Simulation summary

Within PBEsol+D3(BJ), InNaTe2 (No. 166) is found to have a lowest zone-center optical phonon frequency (negative if imaginary) of 67.46 cm⁻¹. Ni2PtAg3Bi6 (R-3) (+1% biaxial strain in the (0001) plane, other dimensions held) was studied in HSE06, where its N(E) within ~0.4 eV of EF equals 0.314 states/eV per atom, its E_strained − E_unstrained equals 2.537 meV per atom and its average in-plane stress (tensile positive) equals 1.638 GPa. Within PBEsol, Ge3S2Se2Sn (No. 160) (under 6 GPa pressure) is found to have a lowest zone-center optical phonon frequency (negative if imaginary) of 53.62 cm⁻¹. Within DD-r2SCANH, chalcopyrite magnesium silicon phosphide is found to have a calculated minimum direct band gap of 2.234 eV. In the lab, it shows a band gap of 2.03 eV (chalcopyrite, 298 K, pseudodirect, E perpendicular to c, photoconductivity). wolframite-type GaTaO4 (P2/c) was studied in HSE06+BSE (remark: doubtful: the k-points may have missed a band edge, or a crossing of bands), where its binding energy Eb of the lowest-energy direct exciton equals 0.564 eV. InPt2Te3 (No. 164) was studied in mBEEF, where its mean atomic volume equals 23.4 A^3/atom. Al4CdO8Zn (No. 12) was studied in HSE06, where its mean bond length at the Al site for 4-fold coordination equals 1.873 angstrom. Within HSE06, AgCs2Se4Ta (No. 70) (uniaxial strain ∥ [010]: +2%) is found to have a calculated minimum direct band gap of 3.083 eV. Within PBEsol, tungsten trisulphide (WS3) (No. 204) (remark: without LO-TO splitting) is found to have a highest Γ-point phonon frequency of 461 cm⁻¹. Within PBEsol, AgBi3O6 (No. 10) is found to have a polycrystalline transverse sound velocity of 1.850 km/s and a Debye temperature derived from elastic moduli of 250.4 K. Within HSE12, Cu2Ge4TiV (No. 99) is found to have a N(E) within ~0.2 eV of EF of 0.146 states/eV per atom. Within r2SCAN, GeN2OTi (No. 9) is found to have a ρ of 3.555 g/cm³, a nearest-neighbor distance averaged over all atoms of 1.798 angstrom, a length of lattice vector a of 9.782 angstrom, a b of 5.996 angstrom, a lattice parameter c of 5.241 angstrom and a lattice angle β of the conventional cell of 90.08 °.